Computed values

Formula & Symmetry & Theory & Formation energy per atom [eV atom⁻¹] \\
\hline
cubic Rh-In compound Rh₇In & Fm3̄m, cubic & PET-OMat-S (machine-learned potential) & -0.07 \\